Calculated properties

formula	case	functional	remark	shortest bond length O-Mo (to the surface) [Å]	longest bond length O-Mo (to the surface) [Å]	height above the adsorbate-free surface's top heavy atom [Å]
Mo(110)-(2×1)-O (θ = 1/2, 3-fold hollow sites)	O atom (bonded to 3 Mo of the surface) of reacted N2O (split into N2 (on Mo) and O (on Mo)), θ = 0.89 nm⁻²	r2SCAN+rVV10	other products may be lower	2.00	2.06	0.0